compound; case; theory; remark; result
gas-phase reaction PH2(OiPr) → PH3 + Me2CO; -; PBE0-D3(BJ); not checked against measurements; "ΔH_298K for the reaction 44.5 kJ/mol; ΔS of reaction at T = 298 K and p = 1 bar 160 J/(mol K)"
gas-phase dissociative ionization e⁻ + Me2S → CH3SCH2 + H⁺ + 2 e⁻; parent molecule: dimethyl sulfide; r2SCAN-D4//ωB97X-D3(BJ); not checked against measurements; thermochemical reaction threshold ΔE(0 K) 17.34 eV
O-deficient orthorhombic Pca2_1 Hf0.75Zr0.25O2 with uncompensated vacancies on 3.12% of the O sites; stress-free, one quasi-random Hf24Zr8O62 cell, single domain, axis 1 the long one and 3 along the polarization as counted from fluorite; r2SCAN+rVV10; -; "e33^clamped-ion 0.63 C/m2; ion-relaxation contribution to e33 -2.43 C/m2; clamped-ion C33 430 GPa"
gas-phase dissociative electron attachment e⁻ + Si(vinyl)Cl → SiCl⁻ + C2H3; -; r2SCAN-D4//ωB97X-D3(BJ); not checked against measurements; thermochemical reaction threshold ΔE(0 K) 1.99 eV